DFT results

| Compound | Space group | Case | Functional | Result |
|---|---|---|---|---|
| cadmium zinc oxide CdZn₆O₇ | No. 44 | neutral O-site vacancy (V_O) (site 2 of 4), supercell of 28 atoms | r2SCAN | calculated largest Eg near the Fermi energy 0.954 eV; calculated energy gap between occupied and unoccupied states 0.954 eV |
| TaW₄Ir₅ intermetallic | No. 123 | (110)-oriented surface, 7.8 Å slab | r2SCAN | average nearest-neighbor distance ⟨dNN⟩ 2.666 Å; film thickness measured between the outermost atomic centers 6.245 Å; shortest interatomic distance d_min 2.628 Å |